First-principles data

crystal  symmetry  case  theory  result  observed
CoZnInGa  P42nm, #102  -  HSE  computed band gap 0.00 eV  -
PrRu4B4  P42/n, #86  -  Meep, on r²SCAN  contrast of the mask's dense lines 95.7 %; mask's difference in best focus between two pitches 6.2 nm  -
TaNi2B2  I4/mmm, #139  -  GGA-PBEsol  volume 9.5 Å³/atom  -
TiO  P-6m2, #187  -  r²SCAN+U  net magnetic moment 0.00 μB/atom  -
ThCoBi  F-43m  -  HSE  computed least direct gap 1.63 eV  -
Ca7Pb6La2Ge6Si3O34  Pm, #6  -  a fit to the RPA's screening (on r²SCAN's bands)  inverse range of the screening 1.32 Å⁻¹  -
BaY4Si5O17  P21/m  -  HSE  volume 13.4 Å³/atom  -
Sc3C4  P4/m  -  r²SCAN  density 3.54 g/cm³; energy above competing phases 49 meV/atom; cohesive energy 6.58 eV/atom; states at Fermi level 0.19 per eV per atom  -
NbFeSb  F-43m, #216  -  r²SCAN  density 8.64 g/cm³; energy above competing phases -19 meV/atom; cohesive energy 4.80 eV/atom  -
Cd2(CN2)S  P-4m2, #115  wavelength: 389, thickness: 2000, diameter: 50, bias: 3, gap: HSE06, bands: semilocal  AMSET (on r²SCAN's bands)  mobility of electrons in the photodiode 29.0 cm²/(V s); mobility of holes in the photodiode 11.4 cm²/(V s)  -
Mn2TiO6  C2/m, #12  -  r²SCAN+U  net magnetic moment 0.00 μB/atom  -
Li2Cd5SiTe8  I-4m2, #119  -  r²SCAN+rVV10  shear modulus 11 GPa; Young's modulus 30 GPa  -
Ag2Sc3AsTe4  R-3m  -  r²SCAN+rVV10  computed band gap 0.00 eV  -
Ag3Cd3Ga11Te20  P1, #1  -  r²SCAN+rVV10  bulk modulus 34 GPa  -
chalcopyrite CdSnAs2  I-42d, #122  -  r²SCAN+rVV10  shear modulus 25 GPa; Young's modulus 66 GPa  Young's modulus = 75.3 GPa
SrCu2Al2Si  Cmmm, #65  -  GGA-PBEsol  shear modulus 55 GPa; Young's modulus 137 GPa  -
AgCdGaTeSe2  C2221, #20  -  r²SCAN  bulk modulus 50 GPa  -
B2P2O7F2  P1, #1  -  HSE  computed band gap 9.02 eV  -
(010) Nd4Zn12PbSnGe4 surface  Pmm2, #25  alternate slab termination  r²SCAN  surface energy 0.76 J/m2  -
Mn4Al3Si5  P4mm  -  r²SCAN  bulk modulus 182 GPa  -
MoTc2Ga  P42/mmc  spin-orbit: if heavy  linear response in r²SCAN  electron-phonon coupling λ 0.53  -
fingerite (Cu11V6O26)  -  -  r²SCAN+U  density 4.78 g/cm³; energy above competing phases 6 meV/atom  density = 4.776 g/cm³ (fingerite, from X-ray cell)
GeNb9O9Cl20F  Cm, #8  -  G₀W₀@r²SCAN (with r²SCAN's spin-orbit coupling added)  computed least direct gap by G0W0 with spin-orbit coupling 2.42 eV; computed excess of the least direct gap over the band gap by G0W0 with spin-orbit coupling 0.01 eV  -
SF4  P2/c, #13  -  r²SCAN+rVV10  net magnetic moment 0.00 μB/atom  -
Ga3Al7Se15  Cm  -  r²SCAN  shear modulus 7 GPa; Young's modulus 18 GPa  -
Na5Pr4Ge4O16F  I-4, #82  -  Boltzmann equation in r²SCAN  share of the lattice thermal conductivity that is tunnelling between modes at 300 K by the Boltzmann equation in r2SCAN 41.16 %; ratio of the lattice thermal conductivity in r2SCAN at 300 K in the best direction to that in the worst 1.4; lattice thermal conductivity in r2SCAN at 300 K in the worst direction 1.04 W/(m K); mean width of the phonons, as a share of their frequency, in r2SCAN at 300 K 4.9 %; mean lattice thermal conductivity at 300 K by the Boltzmann equation in r2SCAN 1.18 W/(m K)  -
ZnBe3Te4  P-43m, #215  -  HSE  volume 23.9 Å³/atom  -
Ni3C  R-3c, #167  -  anisotropic Eliashberg theory in r²SCAN  superconducting temperature by anisotropic Eliashberg theory in r2SCAN, with any correction for spin-orbit coupling 0.2 K  -
CsAgIn2Te4  C2/c  -  Boltzmann equation in r²SCAN+rVV10  share of the lattice thermal conductivity that is tunnelling between modes at 300 K by the Boltzmann equation in r2SCAN 43.68 %; ratio of the best direction's lattice thermal conductivity to the worst's at 300 K by the Boltzmann equation in r2SCAN 1.74; lattice thermal conductivity in its worst direction at 300 K by the Boltzmann equation in r2SCAN 0.24 W/(m K); mean width of the phonons, as a share of their frequency, at 300 K by the Boltzmann equation in r2SCAN 4.00 %; mean lattice thermal conductivity in r2SCAN with dispersion forces at 300 K 0.35 W/(m K)  -
TlCuSe4  P21/c, #14  -  r²SCAN+rVV10  formation energy -0.18 eV/atom  -
SrLa2Si2S2  R-3m, #166  spin-orbit: if heavy  phonons alone in r²SCAN, at 300 K  phonon-limited resistivity at 300 K in r2SCAN, with any correction for spin-orbit coupling 38.19 μΩ cm; mean free path of electrons at 300 K in r2SCAN, with any correction for spin-orbit coupling 7.8 nm  -
Si13F42  Pm, #6  -  r²SCAN with independent particles and HSE06's gap, where absorption reaches 1 per μm  photon energy at which absorption reaches 1 per μm 3.14 eV  -